Computed values

compound & space group & functional & remark & formation energy [eV per atom] \\
\hline
Ag$_3$In & P$\bar{3}$m1, #164 & rev-vdW-DF2 & doubtful: it includes the strain energy of another functional's geometry & 0.04 \\